LDA on r2SCAN+rVV10 geometries run on unsupported (101) thin film of polar orthorhombic HfO2 (space group Pmn21) with a thickness of 5 metal-atom layers, 3.4 × 5.1 × 3.8 Å cell setting, bare surfaces identified by the as-cleaved polarization direction (remark: not checked against measurements) finished: energy of the parent bulk crystal relative to the bulk monoclinic (P21/c) phase = 101.0 meV per cation
one-shot HSE06 on r2SCAN+rVV10 orbitals and geometries run on freestanding (010)-oriented nonpolar Pbcn Hf0.5Zr0.5O2 thin film with a thickness of 6 cation layers, indexed with a = 4.9 Å, b = 5.7 Å, c = 5.2 Å, alternating Hf/Zr layers, coverage of 1 H2O per 26 Å² surface cell on each side (remark: not checked against measurements) finished: energy of the parent bulk crystal relative to the bulk monoclinic (P21/c) phase = 82.2 meV per cation
r2SCAN on r2SCAN+rVV10 geometries run on substrate-free ZrO2 film 8 cation layers thick, cut parallel to the (100) plane of the tetragonal P42/nmc crystal, planes indexed in a 3.6 Å × 3.6 Å × 5.2 Å cell, no surface passivation, after in-plane cell relaxation, using pre-relaxation areas (remark: not checked against measurements) finished: energy of the parent bulk crystal relative to the bulk monoclinic (P21/c) phase = 79.8 meV per cation